Ga3In2AlP6 in Cm, monoclinic by GFN1-xTB (tight binding) -> volume per atom 23.2 Å³ per atom
SnTi2HfO8 in Imm2, orthorhombic by GGA-PBE -> volume per atom 11.7 Å³ per atom
Pd2Rh(100) slab in C2/m, monoclinic, d_slab = 20.2 Å by GGA-PBE -> mean nearest-neighbor separation 2.709 Å, slab thickness between the outermost nuclei 18.09 Å, minimum distance between any two atoms 2.662 Å
GaIn2P3 in Cm, monoclinic by DFT-LDA -> orientationally averaged effective hole mass (harmonic average) 0.140 m₀
ordered Hf0.5Zr0.5N in P-6m2, hexagonal, neutral Zr-site vacancy, 36-atom supercell, elemental reference states by PET-MAD-S 1.6 (machine-learned potential) -> defect formation energy 3.95 eV
AlYN2(11-20) slab in R3m, rhombohedral, d_slab = 6.8 Å by r²SCAN -> ionisation energy 3.62 eV
Ga4PAsSb2 in P3m1, neutral Ga-on-P antisite, 32-atom cell, from the pure elements by GGA-PBE (remark: doubtful: it includes the strain energy of another functional's geometry) -> defect formation energy 1.55 eV
Al6As5P(010) slab in Cm, monoclinic, d_slab = 12.1 Å by HSE06@PBE -> electron affinity 4.06 eV
zincblende tin monocarbide by PBE+D3(BJ) -> theoretical smallest direct gap 0.785 eV
A15 IrTi3 in Pm-3n, cubic, Fe on the Ir site, on 1 of 8 sublattice sites by GGA-PBE -> electronic density of states near the Fermi level (within about 0.4 eV) 1.374 states/eV per atom
Nb in Im-3m, (111) surface, 3.8 Å film by GGA-PBEsol -> WF 3.89 eV [measured: work function 4.36 eV (bcc, single crystal, (111) face)]
B2AsSb in R3m, rhombohedral, neutral As-site vacancy, 28-site supercell by PBE0 (remark: doubtful) -> theoretical largest gap near E_F 0.548 eV
TiO2 (titanium(IV) oxide) in C2, monoclinic, Al on the Ti site (site 4 of 4), 25% Al doping by GGA-PBEsol -> net spin magnetic moment per cell 0.998 μ_B, maximum local spin moment 0.272 μ_B
CoI2 (cobalt diiodide) in P-3m1, trigonal, ultrathin sheet, 1 layer thick by rev-vdW-DF2 -> WF 4.79 eV
half-Heusler yttrium platinum bismuth, neutral B interstitial, 24-atom supercell, elemental reference states by PET-OMat-S (machine-learned potential) -> defect formation energy 3.69 eV
Ni2Co3Si10(001) slab in C2/m, monoclinic, d_slab = 8.1 Å by GGA-PBE -> mean nearest-neighbor separation 2.301 Å, slab thickness between the outermost nuclei 7.170 Å, minimum distance between any two atoms 2.270 Å
In6TeSe3S2, ultrathin sheet by HSE06@PBE (remark: doubtful) -> ionisation energy 6.57 eV
GeSc2Sb2Te7 in P3m1, trigonal, I on the Te site (site 3 of 7), on 1 of 21 sublattice sites by PET-OMAD-S (machine-learned potential) (remark: doubtful: it includes the strain energy of another functional's geometry) -> ΔE_sub -0.60 eV
Al4GeO8 in C2/m, monoclinic by MACE-MPA-0 (machine-learned potential) (remark: without LO-TO splitting) -> highest Γ-point phonon frequency 835 cm⁻¹
BiAsN2F2 in C2/c, sheet, 1 layer by HSE06@PBE -> electron affinity 3.37 eV
ZnCl2 in I-42d, (110) surface, 6.2 Å film by GGA-PBE -> mean nearest-neighbor separation 2.204 Å, slab thickness between the outermost nuclei 5.035 Å, minimum distance between any two atoms 2.121 Å
ordered Ga0.75Al0.25As0.75Sb0.25 in Pm, monoclinic, neutral antisite Sb on the Ga sublattice (next to 4 As), 32-atom supercell, elemental reference states by PET-MAD-S 1.6+D3(BJ) (machine-learned potential) -> defect formation energy 2.28 eV
α′-FeCo(110) slab, d_slab = 12.1 Å by GGA-PBEsol -> electronic density of states near the Fermi level (within about 0.2 eV) 0.711 states/eV per atom, spin polarisation near the Fermi level -61.53 %, maximum local spin moment 2.813 μ_B
SnCu2Ag(100) slab in Pmn2_1, orthorhombic, d_slab = 8.9 Å by GGA-PBEsol -> WF 4.59 eV
Si5C4Ge in Cm, neutral Ge-on-Si antisite (next to 3 C), 30-atom cell, from the pure elements by GGA-PBEsol (remark: doubtful: it relaxed to a cell whose proportions differ from the given one's by over 8%) -> defect formation energy 1.02 eV
Ti2Hf2C3N in R-3m, rhombohedral, neutral C self-interstitial, 32-site supercell by r2SCAN+rVV10 -> electronic density of states near the Fermi level (within about 0.4 eV) 0.202 states/eV per atom
ordered Ta2Mo0.5W0.5CN2 in Cm, monoclinic by r²SCAN -> E_form -0.78 eV per atom
ordered CdS0.6Se0.4(11-20) slab in R3m, rhombohedral, d_slab = 8.4 Å by SevenNet-l3i5 (machine-learned potential) -> surface energy per unit area 0.30 J m⁻²
GaSc4InN6 in Cmmm, orthorhombic by r2SCAN+D3(BJ)-ATM+SOC -> theoretical E_gap 0.86 eV
NiFeB2(100) slab in Pmn2_1, orthorhombic, d_slab = 9.2 Å by GGA-PBE (remark: doubtful) -> electronic density of states near the Fermi level (within about 0.2 eV) 0.484 states/eV per atom
Sn2CdO3(100) slab in C2/m, monoclinic, d_slab = 13.7 Å by GGA-PBE -> mean nearest-neighbor separation 2.163 Å, slab thickness between the outermost nuclei 12.04 Å, minimum distance between any two atoms 2.067 Å
ZrHfN2O in Cm, monoclinic, neutral N-site vacancy (site 4 of 6), 30-atom supercell, elemental reference states by TPSS (remark: doubtful: it includes the strain energy of another functional's geometry) -> defect formation energy 3.58 eV